Within PET-OMAD-S (machine-learned potential), TiPdAu intermetallic (I4mm) (-1.5% (110) biaxial strain, out-of-plane dimension fixed) (remark: without LO-TO splitting) is found to have a top zone-centre optical mode of 234 1/cm.
Within Tersoff (force field), SiGe3 (R3m) (+3% (0001) biaxial strain, out-of-plane dimension fixed) (remark: without LO-TO splitting) is found to have a top zone-centre optical mode of 412 1/cm.
Within r2SCAN, Ga3AlP3N (Pmm2) (remark: without LO-TO splitting) is found to have a top zone-centre optical mode of 534 1/cm.
Hf3V2CN4 (P3m1) was studied in PET-OMat-S (machine-learned potential) (remark: without LO-TO splitting), where its top zone-centre optical mode equals 668 1/cm.
lutetium thallium indium chloride (LuTl2InCl6) (R3) (at the lattice parameters of ScTl2InCl6) was studied in PBEsol (remark: without LO-TO splitting), where its top zone-centre optical mode equals 273 1/cm.
BiTeF (P63mc) (-1% (0001) biaxial strain) was studied in PET-MAD-S 1.6 (machine-learned potential) (remark: without LO-TO splitting), where its top zone-centre optical mode equals 216 1/cm.
mercury thallium lead bromide (HgTl2PbBr4) (C2/m) (-1.5% (010) biaxial strain) was studied in PBEsol (remark: without LO-TO splitting), where its top zone-centre optical mode equals 131 1/cm.
zirconium mercury nitride (Zr2HgN) (Cmcm) (at the lattice parameters of Zr2ZnN) was studied in PBEsol (remark: without LO-TO splitting), where its top zone-centre optical mode equals 587 1/cm.
gallium aluminum nitride (GaAl3N4) (R3m) (P = 12 GPa) was studied in r2SCAN (remark: without LO-TO splitting), where its top zone-centre optical mode equals 894 1/cm.
Within r2SCAN, cadmium hafnium oxide (Cd2HfO4) (C2/m) (+1.5% (001) biaxial strain) (remark: without LO-TO splitting) is found to have a top zone-centre optical mode of 677 1/cm.
Within PET-OMat-S (machine-learned potential), MgZn2Al3 (Cmmm) (remark: without LO-TO splitting) is found to have a top zone-centre optical mode of 291 1/cm.
B19 VPt (Pmma) was studied in PBEsol (remark: without LO-TO splitting), where its top zone-centre optical mode equals 266 1/cm.